CaSn₂S₃ in P3̄m1 by HSE -> lattice parameter along the a axis 4.095 Å, unit-cell parameter c 10.10 Å, calculated density 4.230 g cm⁻³, mean nearest-neighbour (NN) spacing 2.887 Å, minimum first-shell coordination distance d_min of Ca 2.864 Å, d_max from Ca to its first coordination shell 2.864 Å
TiCo₂Al₅ in I4/mmm by r²SCAN -> lattice parameter along the a axis 3.880 Å, unit-cell parameter c 14.36 Å, calculated density 4.618 g cm⁻³, mean nearest-neighbour (NN) spacing 2.472 Å